{"formula": "gas-phase reaction BH2(vinyl) → BH + C2H4", "xc": "r2SCAN-D4//PBE0-D3(BJ)", "remark": "not checked against measurements; the program warned about an electronic state", "heat of reaction at 298 K (ΔH, negative if exothermic) [kJ mol⁻¹]": 397.7}